The reaction Ru(tmm)(CO)3 → Ru(tmm)(CO)2* + CO (Ru(tmm)(CO)3 = tricarbonyl(trimethylenemethane)ruthenium) at a full inhibitor layer of acetic acid (bound by AcOH + OH* → C2H3O2* + H2O; 3.4 per nm²) on a-SiO2 (4.1 OH/nm²) (lateral cell area: 1.45 nm²) was studied in optB88-vdW//r2SCAN+rVV10 (remark: not checked against measurements; from a constrained structure, not a true saddle; one patch of a glass that a learned potential made; the constraint may raise the top; the slab has a lower form), where its ETS relative to the separated reactants equals 1.22 eV, its activation barrier from the adsorbed state equals 2.02 eV and its shift of the transition-state energy by the inhibitor, inhibited less uninhibited surface, each at its best site equals 0.51 eV.

The reaction [C6H5N]H* + Mo(NMe2)4 → [C6H5N]Mo(NMe2)3* + HNMe2 (Mo(NMe2)4 = tetrakis(dimethylamido)molybdenum) at a full inhibitor layer of aniline (bound by aniline + OH* → C6H6N* + H2O; 4.5 per nm²) on amorphous Al2O3 with 7.2 OH per nm² (1.11 nm² cell) was studied in rev-vdW-DF2//r2SCAN+rVV10 (remark: not checked against measurements; from a constrained structure, not a true saddle; one patch of a glass that a learned potential made; the slab has a lower form), where its ETS relative to the separated reactants equals 5.54 eV and its activation barrier from the adsorbed state equals 6.12 eV.

Within optB88-vdW//r2SCAN+rVV10, the reaction HfCp2Me2 → Hf(C5H5)2Me* + Me* (HfCp2Me2 = bis(cyclopentadienyl)dimethylhafnium) at a full inhibitor layer of butylphosphonic acid (bound by BuPO3H2 → PC4H10O3* + ½ H2; 5.4 per nm²) on bare W(110) (1.48 nm² cell) (remark: not checked against measurements; a surface atom is drawn up, over an unknown barrier; from a constrained structure, not a true saddle; its electronic state is in doubt; the inhibitors move aside, over an unknown barrier) is found to have an ETS relative to the separated reactants of 10.98 eV, an activation barrier from the adsorbed state of 11.75 eV and a shift of the transition-state energy by the inhibitor, inhibited less uninhibited surface, each at its best site of 12.54 eV.

Within ωB97M-V//r2SCAN+rVV10, the reaction N-H* + Hf(NMe2)4 → N-Hf(NMe2)3* + HNMe2 (Hf(NMe2)4 = tetrakis(dimethylamido)hafnium) at a full inhibitor layer of butyltrihydroxysilane (bound by Si(nBu)(OH)3 + NH2* → SiC4H11O3* + NH3; 3.4 per nm²), less one molecule per cell, on non-crystalline Si3N4 with 4.3 surface NH2 and 4.3 surface NH per square nanometer (lateral cell area: 1.16 nm²) (remark: not checked against measurements; an unconfirmed saddle; its edge-sharing tetrahedra may be unusually reactive; one patch of a glass that a learned potential made; the reference layer relaxed to a lower form; the slab has a lower form) is found to have an ETS relative to the separated reactants of -0.13 eV, an activation barrier from the adsorbed state of 1.23 eV and a shift of the transition-state energy by the inhibitor, inhibited less uninhibited surface, each at its best site of 0.86 eV.